Simulation summary

Formula; Symmetry; Method; Result
ordered ZnSe₀.₂S₀.₈; P3m1, trigonal; r2SCAN+rVV10; volume 20 Å³/atom
MnNiSi₂; P2₁/m, monoclinic; r²SCAN; bulk modulus 149 GPa